First-principles data

## Ca3MgAg2 (P4/mmm), neutral Ca vacancy (8-fold site), relative to the pure elements, supercell of 24 atoms
r2SCAN+SOC results
remark: doubtful: it includes the strain energy of another functional's geometry
E_form: 1.41 eV

## CuInW2O8 (P2), neutral O vacancy (site 2 of 4), relative to the pure elements, supercell of 24 atoms
r2SCAN+rVV10 results
E_form: 5.22 eV

## W3Ti5Si8 (Pmm2), neutral Si vacancy (site 3 of 4), relative to the pure elements, supercell of 32 atoms
BEEF-vdW results
remark: doubtful: it includes the strain energy of another functional's geometry
E_form: 2.63 eV

## LaNb2Al4 (I4/mmm), neutral La-on-Nb antisite, 28-atom cell, from the pure elements
TM results
remark: doubtful: it includes the strain energy of another functional's geometry
E_form: 1.01 eV

## Cr3Co (Pm-3n), neutral Co antisite on the Cr site, 32-atom cell, Cr-rich growth conditions
MACE-MPA-0 (machine-learned potential) results
E_form: -0.51 eV

## In2Al5As7 (Cm), neutral As antisite on the In site (site 2 of 2), relative to the pure elements, supercell of 42 atoms
HSE06 hybrid DFT results
remark: doubtful: it includes the strain energy of another functional's geometry
E_form: 2.07 eV

## CuPS (Pnma), neutral native Cu interstitial, relative to the pure elements, supercell of 24 atoms
HSE06 hybrid DFT results
remark: doubtful: it includes the strain energy of another functional's geometry
E_form: 1.75 eV

## V4Mo3 (R-3m), neutral Mo vacancy (next to 8 V), 28-atom cell, V-rich growth conditions
r2SCAN meta-GGA results
E_form: 3.24 eV

## Ba2Au5As3 (P-4m2), neutral Au vacancy (site 4 of 4), relative to the pure elements, supercell of 30 atoms
DFT (PBEsol) results
remark: doubtful: it relaxed to a cell whose proportions differ from the given one's by over 8%
E_form: 0.60 eV

## FrRuF6 (R-3m), neutral Cu interstitial, relative to the pure elements, supercell of 24 atoms
r2SCAN+D3(BJ)-ATM results
E_form: 0.54 eV

## BSF (Amm2), neutral native S interstitial, relative to the pure elements, supercell of 24 atoms
rVV10 results
E_form: 0.96 eV

## NiCu5Al6 (Cmmm), neutral Cu vacancy (site 2 of 3), relative to the pure elements, supercell of 36 atoms
PET-OMat-S (machine-learned potential) results
E_form: 0.17 eV